Sr2CdN2 (I4/mmm), temperature: 300, bands: hse06, carriers: holes, doping: 19
functional: r²SCAN's bands fitted to HSE06's (with spin-orbit coupling)
HSE06 band gap of the underlying bands, including spin–orbit coupling: 1.15 eV